Calculated properties

CoBr2 (P-3m1) by HSE06 hybrid DFT => high-frequency dielectric constant 4.05, refractive index 2.01, birefringence magnitude 0.208, normal-incidence reflectance below the band gap 0.113, electronic polarizability volume 8.91 Å³ per formula unit
MnCaP2O7 (P-1, triclinic), at 300 K by r2SCAN+U => phonon frequency below which 50% of the heat is carried for a grain size of 100 nm 80 cm^-1, phonon frequency below which 90% of the heat is carried for a grain size of 100 nm 261 cm^-1